First-principles data

At the r2SCAN+rVV10 level, polar orthorhombic (Pca21) ZrO₂ with Co on 3.12% of the cation sites and compensating vacancies on 1.56% of the O sites (zero stress, single Zr₃₁CoO₆₃ SQS, homogeneous polarization switching via the tetragonal phase) (remark: this method missed its lab check; real films switch at far lower fields) shows a theoretical intrinsic coercivity from the steepest slope of the polarization-reversal path, forward of 8.5 MV/cm and a backward-switching intrinsic E_c, from the steepest gradient of the energy–polarization path of 6.9 MV/cm.
At the DFT-r2SCAN level, polar orthorhombic (Pca21) HfO2 with Nd on 6.25% of the cation sites and compensating vacancies on 1.56% of the O sites (stress-free, one quasi-random Hf30Nd2O63 cell, uniform polarization reversal with oxygen crossing the cation planes, through Pbcm) (remark: the same calculation in r2SCAN+rVV10 missed its lab check; real films switch at far lower fields) shows a theoretical intrinsic coercivity from the steepest slope of the polarization-reversal path, forward of 18.8 MV/cm and a backward-switching intrinsic E_c, from the steepest gradient of the energy–polarization path of 18.5 MV/cm.
According to DFT-r2SCAN, polar orthorhombic (Pca21) Hf0.5Zr0.5O2 with Yb on 6.25% of the cation sites and compensating vacancies on 1.56% of the O sites (stress-free, one quasi-random Hf15Zr15Yb2O63 cell, uniform polarization reversal with oxygen crossing the cation planes, through Pbcm) (remark: the same calculation in r2SCAN+rVV10 missed its lab check; real films switch at far lower fields) has a theoretical intrinsic coercivity from the steepest slope of the polarization-reversal path, forward of 18.2 MV/cm and a backward-switching intrinsic E_c, from the steepest gradient of the energy–polarization path of 17.0 MV/cm.
At the r2SCAN+rVV10 level, polar orthorhombic (Pca21) ZrO2 with Zn on 6.25% of the cation sites and compensating vacancies on 3.12% of the O sites (stress-free, one quasi-random Zr30Zn2O62 cell, uniform polarization reversal with the polar and spacer layers swapping roles) (remark: this method missed its lab check; real films switch at far lower fields) shows a theoretical intrinsic coercivity from the steepest slope of the polarization-reversal path, forward of 6.8 MV/cm and a backward-switching intrinsic E_c, from the steepest gradient of the energy–polarization path of 2.4 MV/cm.
At the DFT-r2SCAN level, Gd,Si-codoped polar orthorhombic (Pca2_1) ZrO₂ with Gd on 6.25% and Si on 3.12% of the cation sites and compensating vacancies on 1.56% of the O sites (unstressed, one Zr₂₉Gd₂SiO₆₃ SQS, uniform polarization inversion, SA-type oxygen displacement across the cation planes, Pbcm structure on the path) (remark: the same calculation in r2SCAN+rVV10 missed its lab check; real films switch at far lower fields) shows a theoretical intrinsic coercivity from the steepest slope of the polarization-reversal path, forward of 16.5 MV/cm and a backward-switching intrinsic E_c, from the steepest gradient of the energy–polarization path of 18.8 MV/cm.
At the DFT (LDA) level, Y-doped, O-deficient Pca2_1 ZrO₂ with Y on 6.25% of cation sites and O vacancies on 1.56% (charge-compensating) plus 1.56% (uncompensated) of the O sites (zero stress, single Zr₃₀Y₂O₆₂ SQS, homogeneous polarization switching via the tetragonal phase) (remark: the same calculation in r2SCAN+rVV10 missed its lab check; real films switch at far lower fields) shows a theoretical intrinsic coercivity from the steepest slope of the polarization-reversal path, forward of 10.6 MV/cm and a backward-switching intrinsic E_c, from the steepest gradient of the energy–polarization path of 8.2 MV/cm.
According to DFT (LDA), wurtzite GaN with Er on 50% of the cation sites (stress-free, one quasi-random Ga24Er24N48 cell, uniform polarization reversal through the layered hexagonal structure) (remark: the same calculation in r2SCAN+rVV10 missed its lab check; real films switch at far lower fields) has a theoretical intrinsic coercivity from the steepest slope of the polarization-reversal path, forward of 11.9 MV/cm and a backward-switching intrinsic E_c, from the steepest gradient of the energy–polarization path of 12.4 MV/cm.
At the DFT (LDA) level, wurtzite AlN co-doped with Zn (12.5% of cation sites) and Zr (12.5% of cation sites) (0 GPa, one Al₃₆Zn₆Zr₆N₄₈ quasirandom supercell, spatially uniform +P to −P switching through P6_3/mmc) (remark: the same calculation in r2SCAN+rVV10 missed its lab check; real films switch at far lower fields) shows a theoretical intrinsic coercivity from the steepest slope of the polarization-reversal path, forward of 18.6 MV/cm and a backward-switching intrinsic E_c, from the steepest gradient of the energy–polarization path of 18.9 MV/cm.
At the DFT (LDA) level, polar orthorhombic (Pca21) Hf0.5Zr0.5O2 with Gd on 6.25% of the cation sites and F on 3.12% of the anion sites (stress-free, one quasi-random Hf15Zr15Gd2O62F2 cell, uniform polarization reversal with the polar and spacer layers swapping roles) (remark: the same calculation in r2SCAN+rVV10 missed its lab check; real films switch at far lower fields) shows a theoretical intrinsic coercivity from the steepest slope of the polarization-reversal path, forward of 12.2 MV/cm and a backward-switching intrinsic E_c, from the steepest gradient of the energy–polarization path of 8.1 MV/cm.
At the r2SCAN+rVV10 level, orthorhombic Pca2₁ HfO₂ ((111) film, ε_biax = -1%, homogeneous ferroelectric switching with a tetragonal intermediate structure) (remark: this method missed its lab check; real films switch at far lower fields) shows a theoretical intrinsic coercivity from the steepest slope of the polarization-reversal path, forward of 18.7 MV/cm and a backward-switching intrinsic E_c, from the steepest gradient of the energy–polarization path of 18.9 MV/cm.
According to DFT-PBEsol, polar orthorhombic (Pca21) ZrO₂ with Be on 3.12% of the cation sites and compensating vacancies on 1.56% of the O sites (no applied stress, Zr₃₁BeO₆₃ quasirandom supercell (one configuration), homogeneous reversal via polar-spacer layer interchange) (remark: the same calculation in r2SCAN+rVV10 missed its lab check; real films switch at far lower fields) has a theoretical intrinsic coercivity from the steepest slope of the polarization-reversal path, forward of 7.1 MV/cm and a backward-switching intrinsic E_c, from the steepest gradient of the energy–polarization path of 8.3 MV/cm.
According to r2SCAN+rVV10, wz-Al₀.₆₇Sc₀.₃₃N with a cation-site Ga concentration of 8.33% ((0001) film with ε_xx = ε_yy = +1% in the film plane, one Al₂₈Sc₁₆Ga₄N₄₈ SQS supercell, all dipoles reversed together via the layered hexagonal structure) (remark: this method missed its lab check; real films switch at far lower fields) has a theoretical intrinsic coercivity from the steepest slope of the polarization-reversal path, forward of 18.8 MV/cm and a backward-switching intrinsic E_c, from the steepest gradient of the energy–polarization path of 18.8 MV/cm.
According to DFT-r2SCAN, polar o-Hf₀.₅Zr₀.₅O₂ co-doped on the cation sublattice with In (3.12%) and Ta (3.12%) (zero stress, single Hf₁₅Zr₁₅InTaO₆₄ SQS, homogeneous polarization switching via the tetragonal phase) (remark: the same calculation in r2SCAN+rVV10 missed its lab check; real films switch at far lower fields) has a theoretical intrinsic coercivity from the steepest slope of the polarization-reversal path, forward of 13.4 MV/cm and a backward-switching intrinsic E_c, from the steepest gradient of the energy–polarization path of 14.4 MV/cm.
At the r2SCAN+rVV10 level, polar orthorhombic (Pca21) Hf₀.₅Zr₀.₅O₂ with La on 6.25% of the cation sites and compensating vacancies on 1.56% of the O sites (film orientation (111), biaxial strain -1%, one Hf₁₅Zr₁₅La₂O₆₃ SQS, switching path: uniform, via Pbcm, oxygen through the cation planes) (remark: this method missed its lab check; real films switch at far lower fields) shows a theoretical intrinsic coercivity from the steepest slope of the polarization-reversal path, forward of 15.8 MV/cm and a backward-switching intrinsic E_c, from the steepest gradient of the energy–polarization path of 15.2 MV/cm.
At the DFT (LDA) level, wurtzite Al0.75Sc0.25N with Y on 8.33% of the cation sites ((0001) film at +1% biaxial strain, one quasi-random Al32Sc12Y4N48 cell, uniform polarization reversal through the layered hexagonal structure) (remark: the same calculation in r2SCAN+rVV10 missed its lab check; real films switch at far lower fields) shows a theoretical intrinsic coercivity from the steepest slope of the polarization-reversal path, forward of 18.3 MV/cm and a backward-switching intrinsic E_c, from the steepest gradient of the energy–polarization path of 16.9 MV/cm.
At the DFT-r2SCAN level, polar orthorhombic (Pca21) ZrO₂ with Sc on 6.25% of the cation sites and compensating vacancies on 1.56% of the O sites (film orientation (111), biaxial strain +3%, one Zr₃₀Sc₂O₆₃ SQS, switching path: uniform, via Pbcm, oxygen through the cation planes) (remark: the same calculation in r2SCAN+rVV10 missed its lab check; the polar phase is strongly distorted; real films switch at far lower fields) shows a theoretical intrinsic coercivity from the steepest slope of the polarization-reversal path, forward of 16.1 MV/cm and a backward-switching intrinsic E_c, from the steepest gradient of the energy–polarization path of 16.4 MV/cm.
According to DFT-PBEsol, Si-alloyed polar Pca2₁ HfO₂ with Si on 6.25% of cation sites (film orientation (111), biaxial strain 0%, one Hf₃₀Si₂O₆₄ SQS, switching path: uniform, via Pbcm, oxygen through the cation planes) (remark: the same calculation in r2SCAN+rVV10 missed its lab check; real films switch at far lower fields) has a theoretical intrinsic coercivity from the steepest slope of the polarization-reversal path, forward of 20.3 MV/cm and a backward-switching intrinsic E_c, from the steepest gradient of the energy–polarization path of 21.0 MV/cm.
At the DFT (LDA) level, Te-alloyed polar Pca2₁ HfO₂ with Te on 6.25% of cation sites (no applied stress, Hf₃₀Te₂O₆₄ quasirandom supercell (one configuration), homogeneous reversal via polar-spacer layer interchange) (remark: the same calculation in r2SCAN+rVV10 missed its lab check; real films switch at far lower fields) shows a theoretical intrinsic coercivity from the steepest slope of the polarization-reversal path, forward of 19.7 MV/cm and a backward-switching intrinsic E_c, from the steepest gradient of the energy–polarization path of 19.7 MV/cm.
According to DFT-PBEsol, polar o-ZrO₂ co-doped on the cation sublattice with La (12.5%) and Nb (12.5%) (zero stress, single Zr₂₄La₄Nb₄O₆₄ SQS, homogeneous polarization switching via the tetragonal phase) (remark: the same calculation in r2SCAN+rVV10 missed its lab check; the polar phase is strongly distorted; real films switch at far lower fields) has a theoretical intrinsic coercivity from the steepest slope of the polarization-reversal path, forward of 5.3 MV/cm and a backward-switching intrinsic E_c, from the steepest gradient of the energy–polarization path of 5.8 MV/cm.
At the DFT-r2SCAN level, Gd,Sc-codoped polar orthorhombic (Pca2_1) Hf₀.₅Zr₀.₅O₂ with Gd on 3.12% and Sc on 3.12% of the cation sites and compensating vacancies on 1.56% of the O sites (zero stress, single Hf₁₅Zr₁₅GdScO₆₃ SQS, homogeneous polarization switching via the tetragonal phase) (remark: the same calculation in r2SCAN+rVV10 missed its lab check; real films switch at far lower fields) shows a theoretical intrinsic coercivity from the steepest slope of the polarization-reversal path, forward of 11.2 MV/cm and a backward-switching intrinsic E_c, from the steepest gradient of the energy–polarization path of 8.7 MV/cm.
According to r2SCAN+rVV10, polar orthorhombic (Pca21) Hf₀.₅Zr₀.₅O₂ with Mg on 3.12% of the cation sites and compensating vacancies on 1.56% of the O sites (film orientation (001), biaxial strain 0%, one Zr₁₆Hf₁₅MgO₆₃ SQS, switching path: uniform, via Pbcm, oxygen through the cation planes) (remark: this method missed its lab check; real films switch at far lower fields) has a theoretical intrinsic coercivity from the steepest slope of the polarization-reversal path, forward of 15.7 MV/cm and a backward-switching intrinsic E_c, from the steepest gradient of the energy–polarization path of 15.7 MV/cm.
At the DFT-r2SCAN level, Ti-alloyed polar Pca2₁ Hf₀.₅Zr₀.₅O₂ with Ti on 6.25% of cation sites ((001)-oriented film at -1% epitaxial strain, biaxial, one Hf₁₅Zr₁₅Ti₂O₆₄ special quasirandom structure, uniform switching through the t-phase) (remark: the same calculation in r2SCAN+rVV10 missed its lab check; real films switch at far lower fields) shows a theoretical intrinsic coercivity from the steepest slope of the polarization-reversal path, forward of 12.3 MV/cm and a backward-switching intrinsic E_c, from the steepest gradient of the energy–polarization path of 22.6 MV/cm.
According to r2SCAN+rVV10, polar o-ZrO₂ co-doped on the cation sublattice with Lu (3.12%) and Nb (3.12%) (unstressed, one Zr₃₀LuNbO₆₄ SQS, uniform polarization inversion, SA-type oxygen displacement across the cation planes, Pbcm structure on the path) (remark: this method missed its lab check; real films switch at far lower fields) has a theoretical intrinsic coercivity from the steepest slope of the polarization-reversal path, forward of 13.8 MV/cm and a backward-switching intrinsic E_c, from the steepest gradient of the energy–polarization path of 13.9 MV/cm.
At the r2SCAN+rVV10 level, Ge-alloyed polar Pca2₁ Hf₀.₅Zr₀.₅O₂ with Ge on 6.25% of cation sites ((001)-oriented film at 0% epitaxial strain, biaxial, one Hf₁₅Zr₁₅Ge₂O₆₄ special quasirandom structure, uniform switching through the t-phase) (remark: this method missed its lab check; the tetragonal structure is distorted; real films switch at far lower fields) shows a theoretical intrinsic coercivity from the steepest slope of the polarization-reversal path, forward of 8.4 MV/cm and a backward-switching intrinsic E_c, from the steepest gradient of the energy–polarization path of 9.4 MV/cm.
According to DFT-r2SCAN, polar orthorhombic (Pca21) HfO₂ with Sr on 3.12% of the cation sites and compensating vacancies on 1.56% of the O sites (film orientation (111), biaxial strain +1%, one Hf₃₁SrO₆₃ SQS, switching path: uniform, via Pbcm, oxygen through the cation planes) (remark: the same calculation in r2SCAN+rVV10 missed its lab check; real films switch at far lower fields) has a theoretical intrinsic coercivity from the steepest slope of the polarization-reversal path, forward of 20.2 MV/cm and a backward-switching intrinsic E_c, from the steepest gradient of the energy–polarization path of 18.8 MV/cm.
According to DFT-r2SCAN, polar orthorhombic (Pca21) HfO₂ with Sc on 6.25% of the cation sites and compensating vacancies on 1.56% of the O sites (unstressed, one Hf₃₀Sc₂O₆₃ SQS, uniform polarization inversion, SA-type oxygen displacement across the cation planes, Pbcm structure on the path) (remark: the same calculation in r2SCAN+rVV10 missed its lab check; real films switch at far lower fields) has a theoretical intrinsic coercivity from the steepest slope of the polarization-reversal path, forward of 19.0 MV/cm and a backward-switching intrinsic E_c, from the steepest gradient of the energy–polarization path of 19.0 MV/cm.
According to DFT-PBEsol, polar o-ZrO₂ co-doped on the cation sublattice with Y (6.25%) and Nb (6.25%) (unstressed, one Zr₂₈Y₂Nb₂O₆₄ SQS, uniform polarization inversion, SA-type oxygen displacement across the cation planes, Pbcm structure on the path) (remark: the same calculation in r2SCAN+rVV10 missed its lab check; real films switch at far lower fields) has a theoretical intrinsic coercivity from the steepest slope of the polarization-reversal path, forward of 14.3 MV/cm and a backward-switching intrinsic E_c, from the steepest gradient of the energy–polarization path of 14.3 MV/cm.
According to DFT (LDA), polar orthorhombic (Pca21) Hf0.5Zr0.5O2 with La on 3.12% of the cation sites, Ga on 3.12% of the cation sites and compensating vacancies on 1.56% of the O sites (stress-free, one quasi-random Hf15Zr15LaGaO63 cell, uniform polarization reversal through the tetragonal structure) (remark: the same calculation in r2SCAN+rVV10 missed its lab check; the tetragonal structure is distorted; real films switch at far lower fields) has a theoretical intrinsic coercivity from the steepest slope of the polarization-reversal path, forward of 20.4 MV/cm and a backward-switching intrinsic E_c, from the steepest gradient of the energy–polarization path of 11.3 MV/cm.
At the DFT-PBEsol level, wurtzite GaN with Li on 2.08% of the cation sites and Zr on 4.17% of the cation sites (stress-free, one quasi-random Ga45Zr2LiN48 cell, uniform polarization reversal through the layered hexagonal structure) (remark: the same calculation in r2SCAN+rVV10 missed its lab check; real films switch at far lower fields) shows a theoretical intrinsic coercivity from the steepest slope of the polarization-reversal path, forward of 33.3 MV/cm and a backward-switching intrinsic E_c, from the steepest gradient of the energy–polarization path of 33.1 MV/cm.
According to DFT-r2SCAN, wz-GaN with a cation-site Gd concentration of 50% (0 GPa, one Ga₂₄Gd₂₄N₄₈ quasirandom supercell, spatially uniform +P to −P switching through P6_3/mmc) (remark: the same calculation in r2SCAN+rVV10 missed its lab check; real films switch at far lower fields) has a theoretical intrinsic coercivity from the steepest slope of the polarization-reversal path, forward of 15.5 MV/cm and a backward-switching intrinsic E_c, from the steepest gradient of the energy–polarization path of 20.5 MV/cm.
According to DFT-r2SCAN, polar orthorhombic (Pca21) Hf0.5Zr0.5O2 with Sc on 12.5% of the cation sites and Ta on 12.5% of the cation sites (stress-free, one quasi-random Hf12Zr12Sc4Ta4O64 cell, uniform polarization reversal with the polar and spacer layers swapping roles) (remark: the same calculation in r2SCAN+rVV10 missed its lab check; another path to the same state is lower; real films switch at far lower fields) has a theoretical intrinsic coercivity from the steepest slope of the polarization-reversal path, forward of 17.2 MV/cm and a backward-switching intrinsic E_c, from the steepest gradient of the energy–polarization path of 13.2 MV/cm.
According to DFT (LDA), ferroelectric orthorhombic (Pca2_1) Hf₀.₇₅Zr₀.₂₅O₂ with 4.69% uncompensated oxygen vacancies (per O site) (zero stress, single Hf₂₄Zr₈O₆₁ SQS, homogeneous polarization switching via the tetragonal phase) (remark: the same calculation in r2SCAN+rVV10 missed its lab check; real films switch at far lower fields) has a theoretical intrinsic coercivity from the steepest slope of the polarization-reversal path, forward of 13.3 MV/cm and a backward-switching intrinsic E_c, from the steepest gradient of the energy–polarization path of 14.0 MV/cm.